Simulation summary

At the r2SCAN+rVV10 level, a C atom (in a molecule with no bond to the surface; bonded to H, O and C) of intact adsorbed benzaldehyde on α-cristobalite SiO2(101) with 4.9 Q³ silanols/nm² (areal coverage of 0.61 per square nanometer) shows a bond length C-H of 1.10 Å, a bond length C-O of 1.23 Å, a bond length C-C of 1.45 Å and a height above the adsorbate-free surface's top heavy atom of 1.8 Å.